First-principles data

DFT-LDA gives In substituting for Cd (site 1 of 4) in Cd6S5Se (space group R3) (1 in 12) a computed largest eigenvalue gap in the neighborhood of the Fermi level of 0.715 eV and a computed energy gap between occupied and unoccupied states of 0.000 eV.
B3PW91 gives KNa2Au3P2 (space group R-3m) a computed largest eigenvalue gap in the neighborhood of the Fermi level of 1.353 eV and a computed energy gap between occupied and unoccupied states of 1.353 eV.
HSE06 hybrid DFT predicts that a neutral O vacancy (site 3 of 4) in monazite-type CaSO4 (space group P21/c) (24-atom cell) has a computed largest eigenvalue gap in the neighborhood of the Fermi level of 6.909 eV and a computed energy gap between occupied and unoccupied states of 6.909 eV.
B3LYP predicts that a neutral H interstitial (H_i) in Cs4HBr3 (space group Cmmm) (calculated in a cell of 32 atoms) has a computed largest eigenvalue gap in the neighborhood of the Fermi level of 2.651 eV, a computed energy gap between occupied and unoccupied states of 1.147 eV, a net spin magnetization integrated over the cell of 1 Bohr magnetons and a largest local magnetic moment (spin contribution) of 0.025 Bohr magnetons.